First-principles data

Within DFT (r2SCAN), UOs$_{2}$Be$_{2}$ [#139] is found to have a largest local moment of 1.66 μB, a μ_0M_s of 0.25 T, an abs(P(E$_{F}$)) of 45 % and a lowest energy among non-FM spin configurations, referenced to FM of 17 meV per magnetic atom.
Pb$_{3}$Th$_{2}$Cl$_{14}$ [#5] was studied in DFT (PBE), where its volume equals 66.2 A^3/atom.
Within DFT (r2SCAN), VFeC [#129] is found to have a volume of 10.2 A^3/atom.
Within r2SCAN+rVV10, WCCl [Pmmn] is found to have a computed energy gap of 0.00 eV.
Within DFT (r2SCAN), MgOs$_{2}$P$_{2}$ [#139] is found to have an energy above the lowest-energy combination of other phases of 65 meV atom⁻¹ and a D(E$_{F}$) of 0.31 per eV per atom.
Sr$_{5}$Ti$_{2}$O$_{9}$ [#139] was studied in DFT (r2SCAN), where its volume equals 14.2 A^3/atom.
Cs$_{3}$Mo$_{2}$S$_{5}$ [#156] was studied in a learned potential, on a structure that the potential relaxed and DFT didn't, where its volume of the MLFF-optimized structure without DFT optimization equals 33.59 A^3/atom, its MLFF formation energy E$_{form}$ of the MLFF-optimised structure without DFT re-optimisation equals -0.968 eV atom⁻¹ and its MLP-predicted formation energy with respect to competing phases for a structure relaxed by the MLP only, without DFT equals 126 meV atom⁻¹.
EuIrZn2Sb [I4mm] was studied in DFT (r2SCAN), where its incompressibility equals 77 GPa.